- TiNbSi4 (space group F222), +1.5% biaxial strain in the (100) plane, other dimensions held: DFT (PBEsol) mean nearest-neighbour distance 2.564 angstrom, shortest bond length from Nb to its first coordination sphere 2.608 angstrom, longest Nb–X distance (X = first-shell neighbor) 2.835 angstrom
- VGeGa (space group Fdd2, #43), on the lattice of VGeSi: DFT (PBEsol) mean nearest-neighbour distance 2.504 angstrom, average nearest-neighbor distance at the 10-coordinate Ga site 2.622 angstrom
- IrNbS (space group Pmn21), on the lattice of IrSbS: DFT-LDA mean nearest-neighbour distance 2.415 angstrom, average nearest-neighbor distance at the 4-coordinate Nb site 2.481 angstrom
- Pb3GeSSe7, sheet: DFT (PBEsol) mean nearest-neighbour distance 2.657 angstrom, a-axis length 3.799 angstrom, lattice constant b 13.22 angstrom, average nearest-neighbor distance at the 6-coordinate Pb site 2.783 angstrom
- HgCd₂SeTe₂ (space group P3m1, #156), on the lattice of HgZn2SeTe2: DFT (PBEsol) mean nearest-neighbour distance 2.611 angstrom, average nearest-neighbor distance at the 4-coordinate Cd site 2.617 angstrom
- ordered Sn₀.₂₅Si₀.₇₅ (space group C2/m, #12), on the lattice of GeSi3: DFT (PBE) mean nearest-neighbour distance 2.362 angstrom, average nearest-neighbor distance at the 4-coordinate Sn site 2.561 angstrom
- ordered MoS₁.₅Te₀.₅, atomically thin sheet, -1.5% biaxial strain in its plane: DFT (r2SCAN) mean nearest-neighbour distance 2.442 angstrom, thickness t measured between outermost atomic centres 4.035 angstrom, shortest bond length from Mo to its first coordination sphere 2.384 angstrom, longest Mo–X distance (X = first-shell neighbor) 2.713 angstrom
- BeZn₃Se₄ (beryllium zinc selenide) (space group R3m, #160), on the lattice of BeZn3S4: DFT (PBEsol) mean nearest-neighbour distance 2.241 angstrom, average nearest-neighbor distance at the 4-coordinate Se site 2.272 angstrom
- Ru2NiSi6 (space group Immm), on the lattice of Co2NiSi6: DFT (PBE) mean nearest-neighbour distance 2.275 angstrom, average nearest-neighbor distance at the 8-coordinate Ru site 2.369 angstrom
- BaPt₂Se₃ (barium platinum selenide) (space group P4₁2₁2, #92), on the lattice of BaPt2S3: DFT (PBE) mean nearest-neighbour distance 2.533 angstrom, average distance from the Se site to its first coordination shell 2.400 angstrom
- W2TiVO8 (space group Pmmm), +1.8% shear strain between [010] and [001]: DFT (PBE) mean nearest-neighbour distance 1.981 angstrom, shortest bond length from V to its first coordination sphere 1.987 angstrom, longest V–X distance (X = first-shell neighbor) 1.994 angstrom
- ordered Ge₀.₂₅Si₀.₇₅C (space group Cm, #8), +1.5% shear strain between [001] and [010]: DFT (PBEsol) mean nearest-neighbour distance 1.894 angstrom, shortest bond length from Si to its first coordination sphere 1.873 angstrom, longest Si–X distance (X = first-shell neighbor) 1.923 angstrom
- CdZn₅O₆ (cadmium zinc oxide) (space group P31m, #157), on the lattice of MgZn5O6: DFT (PBE) mean nearest-neighbour distance 1.979 angstrom, average nearest-neighbor distance at the 4-coordinate Cd site 2.185 angstrom
- In₂AlAsSb₂ (space group P3m1, #156), +3% biaxial strain in the (0001) plane, other dimensions held: DFT (r2SCAN) mean nearest-neighbour distance 2.710 angstrom, shortest bond length from Al to its first coordination sphere 2.696 angstrom, longest Al–X distance (X = first-shell neighbor) 2.769 angstrom
- CdSnSTe (space group Amm2), on the lattice of PbSnSTe: rev-vdW-DF2 mean nearest-neighbour distance 2.771 angstrom, average distance from the Cd site to its first coordination shell 2.515 angstrom
- SrBi₂Se₄ (strontium bismuth selenide), atomically thin sheet: DFT (PBEsol) mean nearest-neighbour distance 2.938 angstrom, thickness t measured between outermost atomic centres 10.58 angstrom, a-axis length 4.192 angstrom, average nearest-neighbor distance at the 6-coordinate Sr site 3.051 angstrom
- ordered HfBr₁.₅Cl₁.₅ (space group Cm, #8), +2% biaxial strain in the (001) plane, other dimensions held: PBE+D3(BJ) mean nearest-neighbour distance 2.546 angstrom, shortest bond length from Cl to its first coordination sphere 2.467 angstrom, longest Cl–X distance (X = first-shell neighbor) 2.571 angstrom
- CoCuAl4 (space group P4/mmm), on the lattice of IrCuAl4: DFT (r2SCAN) mean nearest-neighbour distance 2.522 angstrom, average nearest-neighbor distance at the 10-coordinate Co site 2.551 angstrom
- α-ZrNBr, +1.6% biaxial strain in the (001) plane, other dimensions held: r²SCAN+D3(BJ) mean nearest-neighbour distance 2.363 angstrom, shortest bond length from Zr to its first coordination sphere 2.158 angstrom, longest Zr–X distance (X = first-shell neighbor) 2.165 angstrom
- SnSSe (space group P3m1, #156), on the lattice of GeSSe: PBE+D3(BJ) mean nearest-neighbour distance 2.568 angstrom, average nearest-neighbor distance at the 6-coordinate Sn site 2.583 angstrom
- hexagonal InGaO3 (space group P63/mmc), -4.5% biaxial strain in the (11-20) plane, other dimensions held: DFT-LDA mean nearest-neighbour distance 1.907 angstrom, shortest bond length from Ga to its first coordination sphere 1.856 angstrom, longest Ga–X distance (X = first-shell neighbor) 1.867 angstrom
- WSeTe, atomically thin sheet: DFT (PBEsol) mean nearest-neighbour distance 2.591 angstrom, thickness t measured between outermost atomic centres 3.489 angstrom, a-axis length 3.378 angstrom, average nearest-neighbor distance at the 6-coordinate W site 2.618 angstrom
- wurtzite AlSb (space group P6₃mc, #186), +1% biaxial strain in the (11-20) plane, other dimensions held: DFT (PBEsol) mean nearest-neighbour distance 2.682 angstrom, shortest bond length from Sb to its first coordination sphere 2.682 angstrom, longest Sb–X distance (X = first-shell neighbor) 2.701 angstrom
- Pb₂AlNbO₆ (lead aluminum niobium oxide) (space group Pmm2, #25), on the lattice of Pb2ScNbO6: DFT-LDA mean nearest-neighbour distance 2.015 angstrom, average nearest-neighbor distance at the 6-coordinate Al site 2.030 angstrom